monoclinic La3Co2Sn7 (P2/m), neutral O interstitial defect (O_i), 24-atom cell, μi = μi(pure element) / DFT (PBEsol) / formation energy -3.6 eV
trigonal BaYPt2P2 (P-3m1), (11-20) facet, t_film = 4.1 Å / HSE06 hybrid DFT / work function 3.6 eV
monoclinic AgSbSe3 (C2/m), neutral antisite Se on the Ag sublattice (SeAg), supercell size: 30 atoms / DFT-LDA / density of states within about 0.4 eV of the Fermi level 0.419 states/eV per atom
triclinic Mg2CuAs2O8 (P-1) / HISS / calculated band gap 5.2 eV